First-principles data

compound	symmetry	case	theory	result
Al2B2Co3	Cmmm, no. 65	-	r2SCAN	volume per atom 9.7 Å³/atom
(012) Ga9Ni2Y3 surface	Immm, no. 71	NM calculation	r2SCAN	work function φ 3.84 eV